Relaxed structures from a DFT study of the reaction IrF6* → IrF5* + F* on Al/Ir-terminated IrAl(110) precovered with 7.8 H per nm²

They can include metastable forms and reference structures, such as a clean host or a free molecule. Learned potentials proposed many of the starting structures, and made any amorphous part.

A slab (Al32H8Ir32), relaxed in rev-vdW-DF2 with the first 32 atoms held:
72
Lattice="10.4141 0 0 -3.4714 9.8185 0 0 0 25" pbc="T T F"
Ir 0.868 1.227 6
Al 3.471 1.227 6
Ir 6.075 1.227 6
Al 8.678 1.227 6
Al 0 3.682 6
Ir 2.603 3.682 6
Al 5.207 3.682 6
Ir 7.81 3.682 6
Ir -0.868 6.136 6
Al 1.736 6.136 6
Ir 4.339 6.136 6
Al 6.943 6.136 6
Al -1.736 8.591 6
Ir 0.868 8.591 6
Al 3.471 8.591 6
Ir 6.075 8.591 6
Al 0 0 8.126
Ir 2.603 0 8.126
Al 5.207 0 8.126
Ir 7.81 0 8.126
Ir -0.868 2.455 8.126
Al 1.736 2.455 8.126
Ir 4.339 2.455 8.126
Al 6.943 2.455 8.126
Al -1.736 4.909 8.126
Ir 0.868 4.909 8.126
Al 3.471 4.909 8.126
Ir 6.075 4.909 8.126
Ir -2.603 7.364 8.126
Al 0 7.364 8.126
Ir 2.603 7.364 8.126
Al 5.207 7.364 8.126
Ir 0.878 1.218 10.209
Ir 6.091 1.216 10.237
Ir 2.617 3.673 10.216
Ir 7.826 3.678 10.207
Ir -0.838 6.116 10.206
Ir 4.351 6.13 10.209
Ir 0.876 8.578 10.207
Ir 6.035 8.619 10.241
Al 3.47 1.221 10.283
Al 8.676 1.233 10.282
Al 0.012 3.679 10.278
Al 5.213 3.686 10.283
Al 1.743 6.126 10.278
Al 6.962 6.148 10.261
Al -1.741 8.57 10.262
Al 3.465 8.592 10.282
Ir 2.534 0 12.344
Ir 4.298 2.484 12.334
Ir 9.508 2.495 12.337
Ir 6.052 4.976 12.344
Ir 2.552 7.386 12.337
Ir 7.79 7.379 12.267
Ir 7.775 0.025 12.403
Al 6.918 2.53 12.44
Ir 0.825 4.94 12.352
Al 1.657 9.816 12.44
Al 0.002 0.05 12.457
Al 1.712 2.473 12.499
Al 3.446 4.925 12.498
Al 8.647 4.921 12.51
Al 5.161 7.346 12.457
Al -0.022 7.39 12.51
H 6.97 0.593 13.7
H 5.136 9.253 13.685
H 4.78 2.146 13.854
H -0.526 2.25 13.898
H 1.284 4.615 13.88
H 6.452 4.745 13.903
H 2.913 7.108 13.897
H -0.589 9.522 13.904
